{"compound": "SnCdAg2Te3S", "space_group": "Cm, monoclinic", "method": "HSE06 with spin-orbit coupling", "HSE06 lowest direct band gap minus fundamental band gap, both including spin–orbit coupling [eV]": 0.02}